- Na2Sc2TiS6 (space group C2/m): r2SCAN field gradient Vzz (Na) -0.38 ×10²¹ V/m², field gradient's asymmetry (Na) 0.07, quadrupole coupling size (Na) 0.948 MHz, highest NQR line (Na) 0.474 MHz, field gradient Vzz (Sc) 0.42 ×10²¹ V/m², field gradient's asymmetry (Sc) 0.18
- Sc$_6$ZrSe$_8$ (space group Fm$\bar{3}$m, cubic): r2SCAN field gradient Vzz (Sc) -0.76 ×10²¹ V/m², field gradient's asymmetry (Sc) 0.33, quadrupole coupling size (Sc) 4.03 MHz, highest NQR line (Sc) 0.855 MHz
- FeAsP (space group Pmn2$_1$, orthorhombic): r2SCAN field gradient Vzz (Fe) 10.3 ×10²¹ V/m², field gradient's asymmetry (Fe) 0.98, field gradient Vzz (As) -18.0 ×10²¹ V/m², field gradient's asymmetry (As) 0.84, quadrupole coupling size (As) 136 MHz, highest NQR line (As) 75.4 MHz
- YMoN$_3$ (space group Ama2, orthorhombic): r2SCAN field gradient Vzz (Y) 8.72 ×10²¹ V/m², field gradient's asymmetry (Y) 0.45, field gradient Vzz (Mo) 3.61 ×10²¹ V/m², field gradient's asymmetry (Mo) 0.18, quadrupole coupling size (Mo) 1.92 MHz, highest NQR line (Mo) 0.572 MHz
- LiRh$_2$Si$_2$ (space group P4/mbm, tetragonal): r2SCAN field gradient Vzz (Li) 0.10 ×10²¹ V/m², field gradient's asymmetry (Li) 0.00, quadrupole coupling size (Li) 0.092 MHz, highest NQR line (Li) 0.046 MHz, field gradient Vzz (Rh) -5.13 ×10²¹ V/m², field gradient's asymmetry (Rh) 0.14
- TlCrGeS$_3$ (space group P2$_1$/m, monoclinic): r2SCAN field gradient Vzz (Ge) -9.80 ×10²¹ V/m², field gradient's asymmetry (Ge) 0.09, quadrupole coupling size (Ge) 46.5 MHz, highest NQR line (Ge) 7.74 MHz
- Tl$_2$LaMnBr$_8$ (space group P$\bar{1}$, triclinic): r2SCAN+U+rVV10 field gradient Vzz (Tl) 10.2 ×10²¹ V/m², field gradient's asymmetry (Tl) 0.11, field gradient Vzz (La) 11.3 ×10²¹ V/m², field gradient's asymmetry (La) 0.41, quadrupole coupling size (La) 56.4 MHz, highest NQR line (La) 11.9 MHz
- CrFe$_{14}$Si (space group Cmmm, orthorhombic): r2SCAN field gradient Vzz (Cr) -1.69 ×10²¹ V/m², field gradient's asymmetry (Cr) 0.57, quadrupole coupling size (Cr) 6.12 MHz, highest NQR line (Cr) 3.22 MHz, field gradient Vzz (Si) -0.20 ×10²¹ V/m², field gradient's asymmetry (Si) 0.41
- Y$_2$RuGa$_2$ (space group C2/m, monoclinic): r2SCAN field gradient Vzz (Ru) -4.50 ×10²¹ V/m², field gradient's asymmetry (Ru) 0.91, quadrupole coupling size (Ru) 50.0 MHz, highest NQR line (Ru) 13.4 MHz
- Tl$_2$SrCr$_2$O$_8$ (space group R$\bar{3}$m, rhombohedral): r2SCAN field gradient Vzz (Cr) 0.84 ×10²¹ V/m², field gradient's asymmetry (Cr) 0.00, quadrupole coupling size (Cr) 3.04 MHz, highest NQR line (Cr) 1.52 MHz
- NiZrBr$_6$ (space group P$\bar{3}$1m, trigonal): r2SCAN+U+rVV10 field gradient Vzz (Ni) -0.52 ×10²¹ V/m², field gradient's asymmetry (Ni) 0.00, quadrupole coupling size (Ni) 2.04 MHz, highest NQR line (Ni) 1.02 MHz, field gradient Vzz (Zr) -1.92 ×10²¹ V/m², field gradient's asymmetry (Zr) 0.00
- MgFeB$_4$ (space group Cmmm, orthorhombic): r2SCAN field gradient Vzz (Mg) 0.32 ×10²¹ V/m², field gradient's asymmetry (Mg) 0.06, quadrupole coupling size (Mg) 1.52 MHz, highest NQR line (Mg) 0.455 MHz, field gradient Vzz (Fe) -3.81 ×10²¹ V/m², field gradient's asymmetry (Fe) 0.83
- BaRhGe (space group P4/nmm, tetragonal): r2SCAN+rVV10 field gradient Vzz (Ge) -0.63 ×10²¹ V/m², field gradient's asymmetry (Ge) 0.00, quadrupole coupling size (Ge) 3.00 MHz, highest NQR line (Ge) 0.501 MHz
- Ag$_2$O$_3$ (disilver trioxide) (space group Fdd2, orthorhombic): r2SCAN field gradient Vzz (Ag) -7.22 ×10²¹ V/m², field gradient's asymmetry (Ag) 0.41
- Sr$_4$CaGe$_3$ (space group I4/mcm, tetragonal): r2SCAN field gradient Vzz (Sr) 4.37 ×10²¹ V/m², field gradient's asymmetry (Sr) 0.20, quadrupole coupling size (Sr) 32.2 MHz, highest NQR line (Sr) 5.36 MHz, field gradient Vzz (Ca) 4.82 ×10²¹ V/m², field gradient's asymmetry (Ca) 0.00
- K$_2$Cu$_5$Te$_5$ (space group Cmcm, orthorhombic): r2SCAN+rVV10 field gradient Vzz (K) -0.54 ×10²¹ V/m², field gradient's asymmetry (K) 0.51, quadrupole coupling size (K) 0.788 MHz, highest NQR line (K) 0.411 MHz